* Sc3WRu4 in R-3m: DFT-r2SCAN shear modulus G 97 GPa, Young's modulus (Y) 248 GPa
* Mg3Ge2Te2 in P-3m1: r²SCAN+rVV10 shear modulus G 22 GPa, Young's modulus (Y) 56 GPa
* HgSn3SbAs in P21/m: r²SCAN+rVV10 shear modulus G 20 GPa, Young's modulus (Y) 52 GPa
* NaV2O5 in Pnma: DFT-r2SCAN shear modulus G 33 GPa, Young's modulus (Y) 84 GPa
* Ga3O3(PO4) in R3m: DFT-r2SCAN shear modulus G 68 GPa, Young's modulus (Y) 179 GPa
* TlNbF8 in P-1: r²SCAN+rVV10 shear modulus G 7 GPa, Young's modulus (Y) 17 GPa
* ScNbBi2 in P-3m1: r²SCAN+rVV10 shear modulus G 38 GPa, Young's modulus (Y) 98 GPa
* TiS2 in C2/m: r²SCAN+rVV10 shear modulus G 18 GPa, Young's modulus (Y) 44 GPa
* Sc5GeTa18S36 in P321: r²SCAN+rVV10 shear modulus G 68 GPa, Young's modulus (Y) 165 GPa
* SrCoAl in P4/nmm: DFT-r2SCAN shear modulus G 26 GPa, Young's modulus (Y) 63 GPa
* RuIr2 in P-3m1: DFT-r2SCAN shear modulus G 242 GPa, Young's modulus (Y) 595 GPa
* AlW6N9 in P63/mcm: DFT-r2SCAN shear modulus G 148 GPa, Young's modulus (Y) 374 GPa
* Y3Ni2 in C2/m: DFT-r2SCAN shear modulus G 24 GPa, Young's modulus (Y) 64 GPa
* CaScBO4 in Pnma: DFT-r2SCAN shear modulus G 73 GPa, Young's modulus (Y) 185 GPa
* TlBa2AgTe3 in Cmce: r²SCAN+rVV10 shear modulus G 13.7 GPa, Young's modulus (Y) 36 GPa
* inverse spinel MgAl2O4 in P4122: DFT-r2SCAN shear modulus G 132 GPa, Young's modulus (Y) 328 GPa [lab value: MgAl2O4 (spinel, Fd-3m): shear modulus = 110 GPa (298 K), Young's modulus = 240 GPa (ceramic, sintered, 3-10% porosity)]
* Nb7MoN12 in Pm: DFT-r2SCAN shear modulus G 183 GPa, Young's modulus (Y) 461 GPa
* MgZn4Te5 in P3m1: r²SCAN+rVV10 shear modulus G 21 GPa, Young's modulus (Y) 55 GPa
* Nb4AlC2 in P63/mmc: DFT-r2SCAN shear modulus G 120 GPa, Young's modulus (Y) 301 GPa
* Ni7Pt5 in P2: DFT-r2SCAN shear modulus G 85 GPa, Young's modulus (Y) 225 GPa
* Ta2Au2Al2C in P-3m1: DFT-r2SCAN shear modulus G 70 GPa, Young's modulus (Y) 184 GPa
* TlCoRhO4 in Pmmn: DFT-r2SCAN shear modulus G 30 GPa, Young's modulus (Y) 81 GPa
* KPt4Ge12 in Im-3: DFT-r2SCAN shear modulus G 9 GPa, Young's modulus (Y) 27 GPa
* Co4Ge3As in P-1: DFT-r2SCAN shear modulus G 96 GPa, Young's modulus (Y) 241 GPa
* Rh2InSb in Fm-3m: DFT-r2SCAN shear modulus G 21 GPa, Young's modulus (Y) 61 GPa
* K2CaSnCl6 in P21/c: r²SCAN+rVV10 shear modulus G 10 GPa, Young's modulus (Y) 26 GPa
* Zn13CrO14 in P1: DFT-PBEsol shear modulus G 34 GPa, Young's modulus (Y) 93 GPa
* HgCd2ZnO4 in I-4: DFT-r2SCAN shear modulus G 16 GPa, Young's modulus (Y) 45 GPa
* Nb2MoCN2 in P-6m2: DFT-r2SCAN shear modulus G 231 GPa, Young's modulus (Y) 565 GPa
* MgZnHf2N4 in R3m: DFT-r2SCAN shear modulus G 100 GPa, Young's modulus (Y) 256 GPa
* Zn2SiO4 in Fd-3m: DFT-r2SCAN shear modulus G 83 GPa, Young's modulus (Y) 220 GPa
* CuTi6N3S6 in P-31m: DFT-r2SCAN shear modulus G 44 GPa, Young's modulus (Y) 116 GPa